First-principles data

* V<sub>2</sub>Ru<sub>2</sub>SbAs (Pm): DFT-r2SCAN nearest neighbours (V–Ru) 2.42 Å, nearest neighbours (Ru–As) 2.48 Å, nearest neighbours (Ru–Sb) 2.57 Å
* SrNb<sub>2</sub>O<sub>3</sub>(PO<sub>4</sub>)<sub>2</sub> (R-3m): DFT-r2SCAN bulk over shear modulus 1.66, longitudinal sound speed 6.63 km/s, transverse sound speed 3.83 km/s, mean sound speed 4.25 km/s, Debye temperature 526 K, minimum lattice thermal conductivity 1.4 W/(m K)
* CaLa<sub>2</sub>MoO<sub>6</sub> (P2<sub>1</sub>/c): r2SCAN+U shifted to the HSE06 gap refractive index at long wavelengths 2.17, electronic permittivity 4.69, refractive index at 589 nm 2.28, birefringence at long wavelengths 0.036, birefringence at 589 nm 0.090, onset of direct absorption at 1 per μm 2.10 eV
* LaNCl<sub>3</sub> (P-1): r2SCAN+rVV10 electrons per atom (filled shells, Cl 3p) 5.4, band centre from the valence band top (filled shells, Cl 3p) -1.11 eV
* Sr<sub>2</sub>BiNiO<sub>6</sub> (P2<sub>1</sub>/c): r2SCAN+U formation energy -1.94 eV/atom
* Rb<sub>2</sub>CaIrO<sub>6</sub> (Fm-3m): DFT-r2SCAN sizes of spin moments (with spin-orbit coupling, Ir) 0.28 μB, net spin moment (with spin-orbit coupling) 0.80 μB per formula unit
* ZnMoF<sub>6</sub> (R-3): DFT-HSE06 sizes of the largest moments within atomic spheres (Mo) 1.13 μB
* YScGa (P-62m): DFT-r2SCAN reflectance (450 nm) 43 %, reflectance (550 nm) 49 %, reflectance (633 nm) 55 %, reflectance (650 nm) 54 %
* TaPt<sub>9</sub>Sn<sub>2</sub> (P4/mmm): DFT-r2SCAN mean Bader charge (Ta) 1.90 e, mean Bader charge (Pt) -0.47 e, mean Bader charge (Sn) 1.17 e
* TlFeCrF6 (Cc): r2SCAN+U magnetic moment 0.78 μB/atom
* Hf2Pd9In (P4/mmm): DFT-r2SCAN mean Bader basin volume (Hf) 12.4 Å³, mean Bader basin volume (Pd) 16.7 Å³, mean Bader basin volume (In) 14.9 Å³
* KNBr (C2/m): r2SCAN+rVV10 nearest neighbours (N–N) 1.10 Å, nearest neighbours (K–N) 2.95 Å, nearest neighbours (K–Br) 3.23 Å
* Ti<sub>10</sub>Sb<sub>7</sub> (P-31m): DFT-r2SCAN unscreened plasma energy of free electrons 1.92 eV, least unscreened plasma energy over polarisations 1.82 eV, lowest plasmon 17.79 eV, plasmonic quality −ε1/ε2 at 633 nm 0.01, sunlight absorbed by an opaque piece 46 %, daylight through a 10 nm film 32 %
* Lu(SeO<sub>3</sub>)Cl (Pnma): DFT-r2SCAN electron effective mass 3.90 m_e
* MgCoIr (Imma): DFT-r2SCAN width of hyperbolic range 0.00 eV, mean interband ε2 from 800 to 2500 nm 35
* Cu<sub>2</sub>Au<sub>3</sub>Ga (Cmmm): DFT-r2SCAN resistivity times mean free path along worst axis 9.36 ×10⁻¹⁶ Ω m²